Q: What does vdW-DF2 give for C5Ge3Pb4Si4 (Imm2, no. 44)?
A: The formation enthalpy is 0.57 eV atom⁻¹.

Task: estimate the TASK result for a two-dimensional (2D) nanosheet of SSb2Se2 (R3m, no. 160) (1 layer).
Answer: orientationally averaged effective hole mass (harmonic average) 0.411 m0